Simulation summary

Ba2Ca2P2S (space group I4/mmm) was studied in r2SCAN+rVV10, where its G-modulus equals 18.4 GPa, its Young modulus equals 48.5 GPa, its Poisson's ratio (μ) equals 0.32, its mass density equals 3.45 g/cm³, its bulk modulus equals 44.1 GPa and its universal anisotropy factor AU equals 7.3.
Within r²SCAN, BaCa2Ag (space group Immm) is found to have a 5p-projected electron count per Ba site in the occupied bands of 6.0, an occupied Ba 5p band center relative to the Fermi level of -14.43 eV, a 4d-projected electron count per Ag site in the occupied bands of 9.9 and an occupied Ag 4d band center relative to the Fermi level of -4.90 eV.